| formula | symmetry | method | theoretical E_gap [eV] |
|---|---|---|---|
| TlSrPbTaO6 | P21, no. 4 | HSE06 | 3.22 |